Simulation summary

crystal  system  functional  remark  (+2/+1) charge transition level above the VBM of amorphous In₂O₃ [eV]
Fe replacing In near the interface of an amorphous HfO₂ layer on amorphous In₂O₃  3.0 Å into the amorphous In2O3 from interface 1  DFT (r2SCAN)  one site in one model; a metastable level in HSE06; the glass itself may hold the carrier; includes a wider rearrangement of the stack; involves a charge at which the stack's own anions bond to each other  0.52